Calculated properties

Task: estimate the PBEsol on HSE06 geometries result for N on Si's site next to Pt on Si's site in diamond cubic Si in Fd-3m (charge 0, spin 1/2, about C1 symmetry, nucleus: Si with 1 Pt at 2.34 Å and 3 Si at 2.35 to 2.40 Å, 2.34 Å from the atom with the most spin) (remark: this charge is never the stable one).
Answer: site spin magnetisation (Voronoi-cell integration) 0.061 electrons

Task: estimate the HSE06 result for Au on the In site (Au_In) in c-In2O3 (lowest-energy configuration for each charge state) (remark: not checked against measurements).
Answer: relaxation volume in charge state 0 2.6 Å³, biaxial strain coefficient of the defect formation energy ((001) plane, tensile positive), lowest value over all orientations, charge state 0 -62 meV/%, maximum dE_f/dε over defect orientations for biaxial tensile strain in the (001) plane, charge state 0 -2 meV/%, rate of change of the formation energy with uniaxial-stress tensile strain along [110], q = 0, lowest value over orientations -68 meV/% and maximum ∂E_form/∂ε over orientations, uniaxial tension along [110] with lateral relaxation, charge state 0 67 meV/%

Task: estimate the rev-vdW-DF2//r2SCAN+rVV10 result for HfCl4 adsorbed on a full inhibitor layer of ethanol (bound by EtOH + OH* → C2H5O* + H2O; 4.5 per nm²), less one molecule per cell, on monoclinic ZrO2(-111), hydroxylated (4.5 bridging OH per nm²) (1.33 nm² periodic slab model) (remark: not checked against measurements; includes a rearrangement of the surface).
Answer: adsorption energy for molecular (undissociated) adsorption, negative if favourable -2.35 eV

Task: estimate the r²SCAN result for the (43-74) twin boundary in hcp Ru (remark: this method missed its lab check; a lower structure may exist).
Answer: excess energy of the grain boundary per unit area 2.04 J m-2 and V_exc per unit area 0.19 Å